formula, case, method, remark, result
"Si(NHSiH3)(NH2)2-NHSiH3 + 2 HF reaction in water (Si–N cleavage, silicon nitride cluster model)", associative route in 1 M pre-associated etchant with 3 extra explicit solvent waters, ωB97M-V/C-PCM//B3LYP-D4, "this method missed its lab check; probably overstates the barrier, as another protonated group would leave first; ωB97M-V's Si-N barriers are far below those from measured etch rates", "Gibbs energy barrier at 25 °C (largest rise from the reactants or any minimum reached first) 43.3 kJ/mol; log10 of the Eyring rate per bond in s⁻¹ (25 °C, 1 mol/L of preassociated etchant) 5.2"
the aqueous cleavage of the Si-N bond of Si(NHSiH3)2(OH)-NHSiH3 (a cluster model of silicon nitride) by acetic acid, "3 further explicit waters, etchant at 1 mol/L, an alternative to the lowest path found, associative path", ωB97M-V/SMD//B3LYP-D4, this method missed its lab check; ωB97M-V's Si-N barriers are far below those from measured etch rates, Gibbs energy barrier at 25 °C (largest rise from the reactants or any minimum reached first) 60.9 kJ/mol
H3PO4-mediated hydrolytic scission of the Si–O bond in aqueous SiF3-OZr(OH)3 (a molecular model of zirconium silicate), "with 3 extra explicit water molecules and 1 M etchant, via an associative route", r2SCAN-D4/SMD//B3LYP-D4, "this method missed its lab check; the metal has fewer neighbors than in many solids, so may react far more easily than its film; the metal may hold too few waters; forms with a further bridge, which can be much lower, were left out", "Gibbs energy barrier at 25 °C (largest rise from the reactants or any minimum reached first, even off the path) 36.0 kJ/mol; log10 of the Eyring rate per bond in s⁻¹ (25 °C, 1 mol/L of etchant) 6.5"
Si–N bond cleavage in SiF3-N(SiH3)2 (silicon nitride cluster model) via acid hydrolysis with aqueous H3O⁺, "with 4 extra explicit water molecules and 1 M etchant, via an associative route", ωB97M-V/C-PCM//B3LYP-D4, "this method missed its lab check; probably too high, as the hydronium must stay beside the bond; ωB97M-V's Si-N barriers are far below those from measured etch rates", "Gibbs energy barrier at 25 °C (largest rise from the reactants or any minimum reached first) 63.1 kJ/mol; log10 of the Eyring rate per bond in s⁻¹ (25 °C, 1 mol/L of etchant) 1.7"
the aqueous oxidation of the Zn-S bond of Zn(OH)(H2O)2-SH (a cluster model of ZnS) by H2O2, "3 further explicit waters, etchant at 1 mol/L, multistep oxidation", LC-ωPBE-D3(BJ)/SMD//B3LYP-D4, "this method missed its lab check; the metal has fewer neighbors than in many solids, so may react far more easily than its film; the metal may hold too few waters; ωB97M-V's barriers on metals are below measured ones", "Gibbs energy barrier at 25 °C (largest rise from the reactants or any minimum reached first) 151.9 kJ/mol; log10 of the Eyring rate per bond in s⁻¹ (25 °C, 1 mol/L of etchant) -13.8"
HF attack on a Si(OH)3-OSi(OH)3 cluster representing SiO2 with Si–O bond rupture in aqueous medium, "explicit solvation by 2 further H2O, 1 mol dm⁻³ etchant, associative mechanism as an alternative to the lowest route found", ωB97M-V/SMD//B3LYP-D4, this method missed its lab check, Gibbs energy barrier at 25 °C (largest rise from the reactants or any minimum reached first) 67.5 kJ/mol
SiH(OSiH3)(SiH3)-SiH3 cluster model of Si native oxide with its Si-Si bond oxidized by H2O2 and HF in aqueous solution, "multi-step oxidation pathway, 3 extra explicit waters, 1 mol L⁻¹ pre-associated etchant", LC-ωPBE-D3(BJ)/SMD//B3LYP-D4, this method missed its lab check, "Gibbs energy barrier at 25 °C (largest rise from the reactants or any minimum reached first) 126.0 kJ/mol; log10 of the Eyring rate per bond in s⁻¹ (25 °C, 1 mol/L of preassociated etchant) -9.3"
HCl-induced Sc–O bond scission in Sc(OH)2(H2O)-OSi(OH)3 (a cluster representing scandium silicate) in water, "3 additional explicit water molecules, 1 M pre-associated etchant, alternative to the lowest pathway found, incoming group binds to the metal first", ωB97M-V/SMD//B3LYP-D4, "this method missed its lab check; the metal has fewer neighbors than in many solids, so may react far more easily than its film; the metal may hold too few waters; ωB97M-V's barriers on metals are below measured ones; forms with a further bridge, which can be much lower, were left out", Gibbs energy barrier at 25 °C (largest rise from the reactants or any minimum reached first) 64.8 kJ/mol